Simulation summary

Compound & Symmetry & Method & Result \\
\hline
Rb4YAc3O8 & R-3m & r2SCAN & shortest Y–O distance 2.37 Å; shortest Ac–O distance 2.51 Å; shortest Rb–O distance 2.98 Å \\
C10H14O2 & #4 & r2SCAN+rVV10 & shortest H–O distance 0.98 Å; shortest C–H distance 1.08 Å; shortest C–O distance 1.36 Å; minimum C–C interatomic distance 1.39 Å \\